DFT results

Compound	Symmetry	Method	Remark	Heat of formation [eV per atom]	measured
rutile HfO2	P42/mnm	PBEsol	doubtful: it includes the strain energy of another functional's geometry	-3.49	HfO2 (phase not stated): formation enthalpy = -1113 kJ/mol (298 K)
In4AlGaAs6	Cm	r2SCAN	-	-0.43	-
chalcopyrite LiAlTe2	-	LDA	doubtful: it includes the strain energy of another functional's geometry	-0.68	-
CsKH2F4	I422	PET-MAD-S 1.6 (machine-learned potential)	-	-2.40	-